According to r2SCAN on HSE06 geometries, Sc on Hf's site next to interstitial H in HfO2 (space group Pca21) (charge -1, spin 1/2, about C1 symmetry, nucleus: Sc with 7 O at 2.11 to 2.31 Å and 1 H at 2.39 Å, part of the defect, 2.39 Å from the atom with the most spin) (remark: not checked against measurements; this charge is never the stable one; the electron may be partly the host's own) has a C_Q(⁴⁵Sc) of -10.3 MHz.